WTa2Si2 [P4/mbm, no. 127]
functional: r²SCAN
lattice constant a: 6.545 Å
unit-cell edge length c: 3.537 Å